First-principles data

Compound	Symmetry	System	Functional	Remark	Result
VWFe2	P4/mmm	-	HSE	-	DOS near EF (about ±0.2 eV) 0.280 states/eV per atom; ⟨vF⟩ 6.037 10⁵ m/s
hexagonal Mg3La3PdAu2(10-10)	#189	film 13.4 angstroms in thickness	HSE	-	DOS near EF (about ±0.2 eV) 0.770 states/eV per atom
orthorhombic ZrAuGa(010)	#62	film 8.0 angstroms in thickness	r²SCAN	-	DOS near EF (about ±0.2 eV) 0.837 states/eV per atom
orthorhombic Au2Zn3(100)	#43	film 9.2 angstroms in thickness	SG4	-	DOS near EF (about ±0.2 eV) 0.314 states/eV per atom
Rh3NiB2	C2/m	(100) surface, 16.4 Å film	N12	-	DOS near EF (about ±0.2 eV) 0.793 states/eV per atom
rhombohedral V2Pd2C(10-11)	#166	film 7.3 angstroms in thickness	r²SCAN	-	DOS near EF (about ±0.2 eV) 0.775 states/eV per atom
YRh2Ga2	-	(100) slab, roughly 8 angstroms thick, using the ordered phase's crystallographic axes, outermost gallium atoms replaced by aluminum	GGA-PBEsol	-	DOS near EF (about ±0.2 eV) 0.500 states/eV per atom
hexagonal Ti2NiAl3(10-10)	#194	film 4.4 angstroms in thickness	HSE	-	DOS near EF (about ±0.2 eV) 0.382 states/eV per atom; spin polarization around the Fermi energy -5.68 %; maximum local spin moment 1.005 Bohr magnetons
hexagonal LiCo6Ge6(10-11)	#191	film 3.7 angstroms in thickness	GGA-PBEsol	-	DOS near EF (about ±0.2 eV) 1.055 states/eV per atom
Sc6Zr2Ag	-	(10-10) slab, roughly 15 angstroms thick, using the ordered phase's crystallographic axes, outermost scandium atoms replaced by yttrium	HSE	-	DOS near EF (about ±0.2 eV) 1.030 states/eV per atom
monoclinic Ti2NbPd8(001)	#12	film 18.0 angstroms in thickness	optB88-vdW	-	DOS near EF (about ±0.2 eV) 0.603 states/eV per atom
tetragonal CrFe5Al4(110)	#123	film 8.0 angstroms in thickness	GGA-PBEsol	doubtful	DOS near EF (about ±0.2 eV) 0.931 states/eV per atom; spin polarization around the Fermi energy -48.36 %; maximum local spin moment 2.023 Bohr magnetons
tetragonal WRu3CoSi5(110)	#99	film 4.1 angstroms in thickness	SG4	-	DOS near EF (about ±0.2 eV) 0.654 states/eV per atom
tetragonal VO(100)	#129	film 9.8 angstroms in thickness	WC	-	DOS near EF (about ±0.2 eV) 0.412 states/eV per atom
hexagonal MgYAl	#189	-	OFR2	-	DOS near EF (about ±0.2 eV) 0.248 states/eV per atom
tetragonal MoRhPt(110)	#107	film 9.7 angstroms in thickness	r²SCAN	-	DOS near EF (about ±0.2 eV) 1.055 states/eV per atom
tetragonal V4Pd5(001)	#139	film 5.5 angstroms in thickness	HSE	-	DOS near EF (about ±0.2 eV) 0.555 states/eV per atom
tetragonal LaNiAgSi2	#129	-	vdW-DF3-opt1	-	DOS near EF (about ±0.2 eV) 0.363 states/eV per atom
tetragonal Rh8Sn	#139	-	LDA (VWN)	-	DOS near EF (about ±0.2 eV) 1.601 states/eV per atom
tetragonal Rb2RuCl5Br	#107	-	WC	-	DOS near EF (about ±0.2 eV) 0.672 states/eV per atom; spin polarization around the Fermi energy -99.97 %; maximum local spin moment 1.411 Bohr magnetons
orthorhombic ZrNb2C2(100)	#71	film 6.4 angstroms in thickness	HSE	-	DOS near EF (about ±0.2 eV) 0.246 states/eV per atom
hexagonal YCuP(11-20)	#187	film 9.7 angstroms in thickness	GGA-PBEsol	-	DOS near EF (about ±0.2 eV) 0.588 states/eV per atom
hexagonal Ca6NiAs2(10-10)	#189	film 20.4 angstroms in thickness	LDA	-	DOS near EF (about ±0.2 eV) 0.550 states/eV per atom
Ag2Cu7	Immm	(110) surface, 8.4 Å film	r2SCAN-L	-	DOS near EF (about ±0.2 eV) 0.290 states/eV per atom